DFT results

crystal & space group & case & theory & remark & result \\
\hline
TaCu$_3$Zn$_2$ & No. 123 & - & OFR2 & - & cell volume per atom 13.1 Å^3/atom \\
Ti$_5$Ru & No. 123 & - & LDA+SOC & doubtful: it includes the strain energy of another functional's geometry & ΔH$_f$ -0.20 eV per atom \\
Pb$_4$SSe$_2$Te & No. 160 & external pressure of 6 GPa & PET-OMAD-S (machine-learned potential) & without LO-TO splitting & highest optical phonon frequency at Γ 214 1/cm \\
In$_3$GaAl$_2$Sb$_6$ & No. 115 & - & PET-OMAD-S+D3(BJ) (machine-learned potential) & - & cell volume per atom 30.5 Å^3/atom \\
CoCrO3 & R-3 & - & DFT (PBEsol) & - & lowest optical phonon frequency at Γ (imaginary shown as negative) 251.3 1/cm \\
BeZn$_3$S$_4$ & No. 121 & - & DFT (PBEsol) & - & cell volume per atom 17.8 Å^3/atom \\
RhPt$_2$ & No. 71 & - & r2SCAN-L & - & calculated band-gap energy 0.00 eV \\
CuInSiS$_4$ & No. 82 & - & DD-RSH-CAM & - & calculated smallest direct gap 3.470 eV \\
LaSbAs & No. 187 & - & DFT (PBEsol) & - & density of states within about 0.2 eV of the Fermi energy 0.645 states/eV per atom; unscreened plasma energy averaged over polarisation directions 5.853 eV; unscreened plasma energy in the basal plane 6.448 eV; bare c-axis plasma frequency ω$_p$,c 4.430 eV; bulk resistivity × MFP, directional mean 11.33 10⁻¹⁶ Ω m²; product of resistivity and electron mean free path in the ab plane 9.904 10⁻¹⁶ Ω m² \\
ordered Ge$_{0.875}$Si$_{0.125}$ & No. 8 & sheared by +4.5% between the [100] and [010] axes & r2SCAN meta-GGA & - & lowest optical phonon frequency at Γ (imaginary shown as negative) 66.06 1/cm \\
MgTl$_2$ZnF$_6$ & No. 225 & - & DFT (PBEsol) & - & cell volume per atom 13.7 Å^3/atom \\
Mg$_2$Cd$_2$Se$_2$TeS & No. 1 & - & mBEEF & - & cell volume per atom 28.3 Å^3/atom \\